DFT results

DFT (r2SCAN) predicts that RbWAs2F [P4/mmm] has a computed band gap of 0.00 eV.
GW (G₀W₀@PBE) predicts that MgPbSSe [P3m1] has a computed band gap of 1.92 eV.